Computed values

[r2SCAN] As1 Hg1 Pd5 in P4/mmm: density of states at the Fermi level with spin-orbit coupling = 0.36 per eV per atom
[r2SCAN] Ca4 N2 Sn3 Sr3 in Cmmm: formation enthalpy = -0.87 eV atom⁻¹
[HSE06] As2 K8 O1 in P-1: calculated minimum direct energy gap = 0.26 eV, calculated Eg (with SOC) = 0.16 eV, calculated direct band gap with SOC = 0.21 eV
[r2SCAN+rVV10] C10H12N2O in P-1: effective mass of electrons = 3.80 m0